Simulation summary

Within r²SCAN, AgGa₂Pt₉ (P4/mmm) is found to have a CIELAB lightness L* of 84, a colour parameter a* of -3, a color parameter b* of 3 and a metric chroma C*_ab of 4.
Nb₂Ti₃Zr₂ (C2/m) was studied in r²SCAN, where its electric field gradient (EFG) V_zz at zirconium nuclei equals 2.87 ×10²¹ V/m², its asymmetry parameter η of the Zr EFG tensor equals 0.71, its unsigned quadrupole coupling constant (QCC) of Zr equals 12.2 MHz, its maximum zirconium nuclear quadrupole resonance (NQR) frequency equals 3.39 MHz, its electric field gradient (EFG) V_zz at niobium nuclei equals 1.71 ×10²¹ V/m² and its asymmetry parameter η of the Nb EFG tensor equals 0.85.
Within r²SCAN, Bi5O2S5 (C2/m) is found to have a calculated band gap with SOC of 0.00 eV.
B₂F₈Ra (C2/m) was studied in r²SCAN, where its first-neighbor distance r(B–F) equals 1.39 Å and its first-neighbor distance r(Ra–F) equals 2.78 Å.
Within r2SCAN with spin–orbit coupling, BaC₂K₂O₆ (R3̄m) is found to have a valence-band spin splitting Δ_v of 0.00 meV, a coefficient α of the SOC-induced valence-band spin splitting of 0.00 eV Å, a spin-orbit-induced spin splitting in the conduction band of 0.00 meV and a conduction-band spin-splitting constant α of 0.00 eV Å.
Ba₄OP₂ (I4mm) was studied in r2SCAN+rVV10, where its ab-plane hole mass equals 0.36 m_e and its effective mass of holes in the c direction equals 1.5 m_e.
Ca₄Ge₃Ni₄ (Cmcm) was studied in r²SCAN, where its average partial charge on calcium by Bader partitioning equals 1.34 e, its average partial charge on nickel by Bader partitioning equals -0.60 e and its average partial charge on germanium by Bader partitioning equals -0.98 e.
Within r²SCAN, LaZn₅ (P6/mmm) is found to have a mean atoms-in-molecules (AIM) basin volume for La of 22.8 Å^3 and a mean atoms-in-molecules (AIM) basin volume for Zn of 16.9 Å^3.